Simulation summary

HSE06 ΔSCF on r2SCAN+rVV10 geometries predicts that a C atom (in a molecule with no bond to the surface; bonded to 2 H and 2 C; one of 2 alike) of intact adsorbed Ru(EtCp)2 on amorphous InGaZnO4 with 6.9 OH per nm² (coverage 0.86 per nm²) (remark: not checked against measurements; one small patch, and a learned potential made the glass; the surface is metastable, as it has a lower form) has a core-level C 1s binding-energy shift (relative to C bonded to 2 H and 2 C in gaseous Ru(EtCp)2) of -0.32 eV.
RPBE ΔSCF on r2SCAN+rVV10 geometries predicts that a C atom (in C4HF6; bonded to 2 F and C) of reacted hexafluorobutadiene (turned into C4HF6 (with H from the slab, on Ru)) on H_fcc/Ru(0001) at θ_H = 1 (surface coverage 0.99 nm⁻²) (remark: not checked against measurements; other products may be lower) has a vacuum-referenced C 1s binding-energy shift (work function of the adsorbate-free surface added) vs. gas-phase C4F6 (C bonded to 2 F and C) of -2.81 eV.